Calculations on an interstitial Ir atom (Ir_i) in 4H-SiC in P63mc (4H polytype, charge 0, spin 1/2, about C1 symmetry, nucleus: Si with 4 C at 1.80 to 1.89 Å, 5.38 Å from the atom with the most spin) with HSE (remark: the isotropic part lacks core polarization) yield a Si-29 contact hyperfine constant of -13.9 MHz and a ²⁹Si anisotropic hyperfine parameter b (with A∥ = a + 2b) of -1.37 MHz.